Compound, Space group, Method, Electron band mass [m_e]
Hg2Mg5CdTe8, Pm, HLE16, 0.17